Crystal  Space group  Theory  Remark  Mixing energy relative to WTiSiGe3 and WHfSiGe3 in the C2 structure [meV atom⁻¹]
ordered WHf0.5Ti0.5SiGe3  C2  LDA  doubtful: it includes the strain energy of another functional's geometry  0.412